Calculated properties

Crystal; Space group; Case; Functional; Remark; Hole mass (harmonic mean over directions) [m_e]
Ti2Ba3O7; Fmm2, No. 42; +1% biaxial strain parallel to (001); DFT (PBEsol); doubtful; 1.423
t-zirconia; -; under 5 GPa; PBE+SOC; doubtful; 1.161